## BaHfAsPO8 (Cm), (100)-plane biaxial strain: +2.4%
GGA-PBEsol results
remark: doubtful
m_h* (harmonic average over directions): 3.045 mₑ